| Crystal | Space group | System | measured | Method | Remark | Computed widest gap near the Fermi level [eV] | Computed gap between filled and empty levels [eV] |
|---|---|---|---|---|---|---|---|
| Zn₃Se₂Te | P6₃mc | - | - | HSE | - | 1.542 | 1.542 |
| W₃Se₂Te₄ | P-6m2 | V(Te)⁰ (site 1 of 2), calculated in a cell of 36 atoms | - | RS-DDH | doubtful | 0.590 | 0.590 |
| 2H-WSe₂ | P6₃/mmc | - | band gap = 1.2 eV (n-type) | CAM-B3LYP | - | 3.909 | 3.909 |
| In₂V₂O₇ | C2/m | Pb(In), x_Pb = 25% | - | EV93 | - | 0.881 | 0.000 |